Compound	Space group	Method	Plasma frequency [eV]	Root-mean-square Fermi velocity [×10⁵ m/s]	Figure of merit ρ0λ [×10⁻¹⁶ Ω m²]	Minimum plasma energy ħω_p [eV]	Highest plasma frequency ωp in any direction [eV]	ρλ along the most favorable axis [×10⁻¹⁶ Ω m²]
Ta₂FeCo₃	#166	r²SCAN	3.11	2.35	13.9	3.06	3.20	13.2
Ni₆AlGe	#123	r²SCAN	4.51	3.75	9.82	3.74	5.75	6.30
LaNiRhAl₂	#129	r²SCAN	3.56	3.95	16.6	2.67	3.93	13.5
Sc3MgPt2	Pmc21	r²SCAN	1.82	1.63	27.1	1.76	1.88	25.1